With r2SCAN meta-GGA, we obtain for Ca3SeO6 (space group R-3) an effective mass of electrons of 0.69 m0.
With rSCAN, we obtain for AgBi2S3Cl (space group P21/m) (+1% biaxial strain in the (001) plane) an effective mass of electrons of 0.32 m0.
With r2SCAN meta-GGA, we obtain for Pb2HgTe2Cl2 (space group C2/m) (remark: doubtful) an effective mass of electrons of 0.36 m0.
Calculations on Hf3Si3N8 (space group C2) with WC yield an effective mass of electrons of 0.66 m0.
With r2SCAN-L, we obtain for CsRbSn2O3 (space group R-3m) (shear strain of +3.6% between the [1-100] and [0001] directions) an effective mass of electrons of 0.34 m0.
Calculations on Mg2ZnO3 (space group I4/mmm) (+0.5% biaxial strain in the (100) plane) with DFT-LDA yield an effective mass of electrons of 0.29 m0.
With r2SCAN+rVV10, we obtain for Sr2BiSbO2Te3 (space group Cm) (remark: doubtful) an effective mass of electrons of 0.31 m0.
With r2SCAN meta-GGA, we obtain for Zn2LaBiO6 (space group R-3) an effective mass of electrons of 0.49 m0.
With r2SCAN meta-GGA, we obtain for Ba3CaPb2O8 (space group P-3m1) an effective mass of electrons of 0.46 m0.
Calculations on As4GeS8 (space group F-43m) with DFT-LDA yield an effective mass of electrons of 0.31 m0.
With r2SCAN meta-GGA, we obtain for scheelite-type barium molybdate (space group I41/a) (uniaxially strained by +1.5% along [100]) (remark: doubtful) an effective mass of electrons of 2.48 m0.
Calculations on COTe (space group R3m) (uniaxially strained by +2% along [11-20]) with optB88-vdW (remark: doubtful) yield an effective mass of electrons of 1.03 m0.
With HSE06+D3(BJ), we obtain for carbon dioxide (space group P42/mnm) (P = 1.5 GPa) an effective mass of electrons of 0.74 m0.
With TASK, we obtain for HgZn3S4 (space group P3m1) (+2% equibiaxial strain in (0001)) an effective mass of electrons of 0.23 m0.
With r2SCAN+rVV10, we obtain for Rb2LiMnH6 (space group P-3m1) an effective mass of electrons of 1.44 m0.
With DFT (PBEsol), we obtain for indium sulfide (space group Cc) an effective mass of electrons of 0.19 m0.
With r2SCAN meta-GGA, we obtain for CaAsP (space group Pna21) an effective mass of electrons of 0.79 m0.
With DFT-LDA, we obtain for InGa7Se7S (space group P3m1) (P = 1.5 GPa) an effective mass of electrons of 0.10 m0.
With SCAN, we obtain for K2CaPbBr6 (space group Fm-3m) an effective mass of electrons of 0.46 m0.
Calculations on CaAlSbS (space group R3m) with TASK yield an effective mass of electrons of 0.39 m0.
With MVS, we obtain for Zn3InAlSe6 (space group R3) (-1.5% equibiaxial strain in (0001)) an effective mass of electrons of 0.23 m0.
With GAM, we obtain for Rb3TeO3F3 (space group R3) an effective mass of electrons of 0.69 m0.
Calculations on monoclinic gallium(III) sulfide (+1.2% equibiaxial strain in (001)) with DFT (PBEsol) yield an effective mass of electrons of 0.23 m0.
Calculations on PtS2Cl6 (space group P-1) (at 2 GPa) with TASK yield an effective mass of electrons of 0.78 m0.
Calculations on Sr4Sn3O10 (space group I4/mmm) (+2.4% equibiaxial strain in (100)) with DFT (PBEsol) yield an effective mass of electrons of 0.28 m0.
Calculations on SrMg2As2O8 (space group R-3) with TASK yield an effective mass of electrons of 0.54 m0.
Calculations on KAlTe2 (space group P42/m) (+1.5% equibiaxial strain in (001)) with r2SCAN meta-GGA yield an effective mass of electrons of 0.74 m0.
With r2SCAN meta-GGA, we obtain for Fr2AsOF5 (space group I4mm) (uniaxially strained by -2.4% along [110]) an effective mass of electrons of 0.66 m0.
With DFT-LDA, we obtain for magnesium cyanamide (space group R-3m) an effective mass of electrons of 0.92 m0.
Calculations on BaPbSn2O6 (space group Amm2) with DFT (PBEsol) yield an effective mass of electrons of 0.37 m0.
With HSE06+D3(BJ), we obtain for oxygen (space group C2/m) (P = 4.5 GPa) an effective mass of electrons of 1.12 m0.
With rVV10, we obtain for GaSF (space group P3m1) (at 1 GPa) an effective mass of electrons of 0.26 m0.